When Zr0.5Pb0.25Ti0.25O1.75 glass is calculated with r2SCAN+rVV10 (remark: a learned potential made the glass; this method failed its lab check; its conductivities tend to be low), the κAF at 100 K is 0.360 W/(m·K), the κAF at 150 K is 0.514 W/(m·K), the κAF at 200 K is 0.627 W/(m·K), the κAF at 250 K is 0.707 W/(m·K), the κAF at 400 K is 0.834 W/(m·K) and the κAF at 500 K is 0.873 W/(m·K).

When Ge–As–Se glass (30 at.% Ge, 40 at.% As and 30 at.% Se) is calculated with r2SCAN+rVV10 (remark: a learned potential made the glass; this method failed its lab check; its conductivities tend to be low), the κAF at 100 K is 0.163 W/(m·K), the κAF at 150 K is 0.176 W/(m·K), the κAF at 200 K is 0.181 W/(m·K), the κAF at 250 K is 0.184 W/(m·K), the κAF at 400 K is 0.187 W/(m·K) and the κAF at 500 K is 0.188 W/(m·K).